Calculated properties

When Nb3TeICl6 (P3m1) is calculated with r²SCAN+rVV10, the m*_DOS (electrons) is 6.0 m_0, the effective density of states in the conduction band at 300 K is 3.7e+20 cm^-3, the gap to the next-higher conduction band is 0.61 eV, the hole mass is 7.2 m_0, the DOS effective mass m*_DOS (holes) is 11 m_0 and the N_V (300 K) is 8.6e+20 cm^-3.
When tetragonal LiTlCl4 (P-42c, tetragonal) is calculated with r²SCAN+rVV10, the m*_DOS (electrons) is 0.69 m_0, the effective density of states in the conduction band at 300 K is 1.4e+19 cm^-3, the gap to the next-higher conduction band is 0.24 eV, the hole mass is 3.0 m_0, the DOS effective mass m*_DOS (holes) is 6.4 m_0 and the N_V (300 K) is 4.1e+20 cm^-3.